Simulation summary

Mn at the (11-21)[1-100] symmetric tilt grain boundary in hcp Ru, substituting for Ru, 4.77 solute atoms per nm² / LDA + Landauer transport (remark: the same calculation in r2SCAN missed its lab check on pure metals' clean boundaries; the functionals differ widely on the added resistance; what a magnetic solute adds depends strongly on the functional; may not be converged) / specific resistance added to the clean boundary's 0.062 fΩ m² / specific resistance 0.458 fΩ m² / mean electron reflection probability 41.8 % / Landauer conductance per area 0.9139 ×10¹⁵ S/m²
gas-phase dissociative ionization e⁻ + TiCpCl → TiCl⁺ + Cp + 2 e⁻ / B2GP-PLYP-D3(BJ)//ωB97X-D3(BJ) (remark: not checked against measurements) / thermochemical threshold energy at 0 K 11.67 eV